First-principles data

crystal & space group & case & functional & remark & result \\
\hline
α-Al2O3 & R-3c & oxygen-site carbon (CO), defect conc. 1E20/cm³, zero charge, 2 unpaired e⁻, directional avg. & PBEsol (partly with r2SCAN force constants) + T-matrix and Boltzmann transport & the same calculation in r2SCAN missed its lab check; leaves out scattering by the defect's spin or reorientation & phonon thermal conductivity at 200 K 62.9 W/mK; phonon thermal conductivity at 400 K 23.9 W/mK; phonon thermal conductivity at 600 K 15.4 W/mK \\
TeO2 in the amorphous state & - & reaction Te-O + NH3 → Te-NH2 + H-O of one molecule with one Te-O bond, local geometry of one site selected for a low transition state: Te–O 1.95 Å, Te–O–Te 134°, 4 O nearest neighbours at the attacked Te, 2 Te at the leaving O & r2SCAN+rVV10 & a learned potential made the glass; other bonds change too & zero-point energy correction to the reaction energy (relative to the free gas and the empty glass) 0.09 eV \\